Computed values

At the r2SCAN meta-GGA level, Ga2Al4O9 (P-3c1, No. 165) (at 600 K) shows a 50% quantile of the κ_L-weighted phonon frequency distribution of 108 cm⁻¹ and a 90% quantile of the κ_L-weighted phonon frequency distribution of 290 cm⁻¹.